| Formula | Space group | Case | Functional | Remark | Result |
|---|---|---|---|---|---|
| RbMn4O8 | C2/m | - | r2SCAN | the magnetic order is undecided | largest site-resolved magnetic moment 3.14 μ_B; μ0M 0.30 T; magnetic energy difference ΔE = E_other − EFM (lowest-energy other order) -42 meV per magnetic atom |
| HfTiN2 | R-3m | - | the Boltzmann equation for a metal (r2SCAN, scaled by Ziman's formula, with PBEsol's spin-orbit correction) | - | Ziman resistivity ρe-ph at T = 77 K 2.45 μΩ·cm |
| Ca3Cu2Zn2P4 | P-3m1 | temperature: 300, bands: hse06, carriers: electrons, doping: 19 | r2SCAN's bands fitted to HSE06's (with spin-orbit coupling) | - | HSE06+SOC band gap of the bands used 0.64 eV |
| Y2CF | R-3m | - | r2SCAN | - | crystal density 5.36 g/cm^3; E_compound − E_competing phases 120 meV atom⁻¹; cohesive energy 5.91 eV per atom; electronic density of states at the Fermi level N(EF) 0.45 per eV per atom |
| Mn3GeO8 | Cmmm | temperature: 300 | r2SCAN | without scattering by spins | lattice thermal conductivity along the most conductive direction at 300 K (BTE, r2SCAN) 57.97 W/(m K); isotopically pure average lattice thermal conductivity at 300 K (r2SCAN, BTE) 44.33 W/(m K); a-axis lattice thermal conductivity at 300 K (r2SCAN, phonon BTE) 34.52 W/(m K); component of the lattice thermal conductivity tensor along b at 300 K (DFT-r2SCAN, BTE) 37.70 W/(m K); lattice contribution to the c-axis thermal conductivity at 300 K from Boltzmann transport theory at the r2SCAN level 57.97 W/(m K) |
| AgSn2SbTe2Se2(110) slab | Cmmm | - | r2SCAN+rVV10 | - | surface energy per unit area 0.40 J m⁻² |
| ScTiNbB6 | P-6m2 | - | r2SCAN | - | crystal density 5.05 g/cm^3; E_compound − E_competing phases 25 meV atom⁻¹; cohesive energy 6.80 eV per atom; electronic density of states at the Fermi level N(EF) 0.11 per eV per atom |
| Cu3Al(121) slab | Pmmn | - | r2SCAN | - | electron work function 4.77 eV |
| Ga3AlN4 | I-42m | - | r2SCAN | - | mode-averaged longitudinal polar-optical phonon energy 95 meV; electronic dielectric constant used for the polaron calculation 5.12; zero-frequency permittivity ε(0) used in polaron modelling 9.4 |
| Na2Li2NbO4 | I4/mmm | - | r2SCAN | - | crystal density 3.89 g/cm^3; cohesive energy 4.65 eV per atom; electronic density of states at the Fermi level N(EF) 0.149 per eV per atom |
| MgCdS2 | P-4m2 | - | Boltzmann equation in r2SCAN | - | relative coherence contribution to the lattice thermal conductivity at 300 K (BTE, r2SCAN) 0.83 %; r2SCAN anisotropy ratio (max/min) of the lattice thermal conductivity κL at 300 K 1.3; r2SCAN phonon thermal conductivity κph in the direction of poorest heat conduction at 300 K 9.74 W/(m K); mean fractional phonon linewidth ⟨Γ/ω⟩ at T = 300 K from r²SCAN 1.3 %; directionally averaged lattice thermal conductivity κL at 300 K from the r2SCAN phonon BTE 11.96 W/(m K) |
| Cs4TlZr7Ti4Nb7O42 | P1 | - | r2SCANh | - | computed energy gap 4.63 eV |
| Ti2Zn2N | P-3m1 | - | r2SCAN+D4 | - | heat of formation -0.96 eV per atom |
| Pb4TeF6 | R-3m | - | r2SCAN+rVV10 | - | crystal density 8.06 g/cm^3; E_compound − E_competing phases 56 meV atom⁻¹; cohesive energy 3.99 eV per atom |
| RbNaNb2Se4 | P63/mmc | - | r2SCAN+rVV10 | - | elastic shear modulus 44 GPa; E-modulus 108 GPa |
| TiRuO4 | Cmmm | - | r2SCAN | - | crystal density 5.59 g/cm^3; E_compound − E_competing phases 62 meV atom⁻¹; cohesive energy 5.92 eV per atom |